Calculated properties

Formula	Symmetry	Theory	Result
MnPdCu4	C2/m	DFT-r2SCAN	first-neighbor distance r(Cu–Cu) 2.56 Å; Mn–Cu nearest-neighbor distance 2.61 Å; Pd–Cu nearest-neighbor distance 2.62 Å
Fe3O20P6	C2221, no. 20	r2SCAN+U	P–O nearest-neighbor distance 1.49 Å; Fe–O nearest-neighbor distance 1.86 Å
Al2H6K2O7	Aea2, no. 41	DFT-r2SCAN	O–H nearest-neighbor distance 0.97 Å; Al–O nearest-neighbor distance 1.72 Å; K–O nearest-neighbor distance 2.72 Å
Ti5Bi4	I4/m	DFT-r2SCAN	Ti–Bi nearest-neighbor distance 2.88 Å; first-neighbor distance r(Ti–Ti) 2.99 Å
Hf6AlSn2	P-62m	DFT-r2SCAN	Hf–Al nearest-neighbor distance 2.69 Å; Hf–Sn nearest-neighbor distance 2.93 Å
sodium indium chromium oxide (Na3In2CrO6)	C2/m, no. 12	r2SCAN+U	Cr–O nearest-neighbor distance 2.05 Å; In–O nearest-neighbor distance 2.19 Å; Na–O nearest-neighbor distance 2.36 Å
RbDy(SO4)2	Pnna	DFT-r2SCAN	S–O nearest-neighbor distance 1.48 Å; Dy–O nearest-neighbor distance 2.33 Å; Rb–O nearest-neighbor distance 3.01 Å
Mg-Zr-Sn compound MgZr5Sn3	P63/mcm, no. 193	DFT-r2SCAN	Mg–Zr nearest-neighbor distance 2.94 Å; Zr–Sn nearest-neighbor distance 2.95 Å; first-neighbor distance r(Zr–Zr) 2.99 Å
Ca8H2OSb4	I4/mmm, no. 139	DFT-r2SCAN	Ca–H nearest-neighbor distance 2.27 Å; Ca–O nearest-neighbor distance 2.32 Å; Sb–H nearest-neighbor distance 3.14 Å; Ca–Sb nearest-neighbor distance 3.15 Å
rubidium lead manganese iodide (Rb2PbMnI6)	R-3, no. 148	r2SCAN+U+rVV10	Mn–I nearest-neighbor distance 2.91 Å; Pb–I nearest-neighbor distance 3.19 Å; Rb–I nearest-neighbor distance 3.62 Å
La-Zn-In compound La3ZnIn2	P-3m1, no. 164	DFT-r2SCAN	La–In nearest-neighbor distance 3.31 Å; La–Zn nearest-neighbor distance 3.33 Å
Y2CoRuZn	Imm2	DFT-r2SCAN	Co–Ru nearest-neighbor distance 2.47 Å; Co–Zn nearest-neighbor distance 2.53 Å; Y–Co nearest-neighbor distance 2.90 Å
Pd2Au3Bi4	C2/m	DFT-r2SCAN	Pd–Au nearest-neighbor distance 2.82 Å; Pd–Bi nearest-neighbor distance 2.85 Å; Au–Bi nearest-neighbor distance 2.92 Å
titanium vanadium nitride (Ti2V2N3)	C2/m, no. 12	DFT-r2SCAN	V–N nearest-neighbor distance 2.00 Å; Ti–N nearest-neighbor distance 2.06 Å
Na-Pd-Cd compound Na3Pd3Cd2	P-62m, no. 189	DFT-r2SCAN	Pd–Cd nearest-neighbor distance 2.81 Å; first-neighbor distance r(Na–Na) 2.94 Å
NaSn	I41/acd	DFT-r2SCAN	first-neighbor distance r(Sn–Sn) 2.99 Å; Na–Sn nearest-neighbor distance 3.33 Å